DFT results

Formula, System, Method, Remark, q (stable for all EF in the 4H-SiC gap) [e]
C on Si's site near the interface of SiO2 on the polar faces of 4H-SiC, "4.9 Å into the amorphous SiO2 from interface 1, the Si face, (0001), of 4H-SiC against SiO2, at a site bonded to 4 O", TASK, one site in one model; shallow levels aren't counted, 0.00